With r2SCAN+rVV10, we obtain for a surface Ru atom (bonded to 3 H and 9 Ru, and to N of the adsorbate; 0.1 Å above the adsorbate-free surface's top heavy atom) beside intact adsorbed N2H4 on 1 ML H(fcc)/Ru(0001) (adsorption density 0.99 nm⁻²) a shortest bond length Ru-H of 1.94 Å, a longest bond length Ru-H of 2.01 Å, a shortest bond length Ru-Ru of 2.69 Å, a longest bond length Ru-Ru of 2.72 Å and a bond length Ru-N (to the adsorbate) of 2.34 Å.